Calculated properties

Cm2PoO2 (I4/mmm)
functional: DFT-r2SCAN
volume: 21.2 Å³ per atom

PuCeO5 (C2/c)
functional: DFT-r2SCAN
volume: 15.9 Å³ per atom

HoTlTe2 (R-3m)
functional: r2SCAN+rVV10
volume: 33.7 Å³ per atom

Al3Pt2MgCa2 (Cm)
functional: DFT-r2SCAN
volume: 20.6 Å³ per atom

AlPdZr4 (I422)
functional: DFT-r2SCAN
volume: 20.5 Å³ per atom

NiCa3Ba (Pmn21)
functional: r2SCAN+rVV10
volume: 38.0 Å³ per atom

Cu2YGe (Cmcm)
functional: DFT-r2SCAN
volume: 16.8 Å³ per atom

MgIn2P2 (P63/mmc)
functional: DFT-r2SCAN
volume: 22.8 Å³ per atom

NbTl2LiS4 (Fddd)
functional: r2SCAN+rVV10
volume: 26.5 Å³ per atom

Zn4PtPd (C2/m)
functional: DFT-r2SCAN
volume: 14.0 Å³ per atom

Pt13La3B2 (P6/mmm)
functional: DFT-r2SCAN
volume: 17.4 Å³ per atom

IrMn5Ti6 (Immm)
functional: DFT-r2SCAN
volume: 13.7 Å³ per atom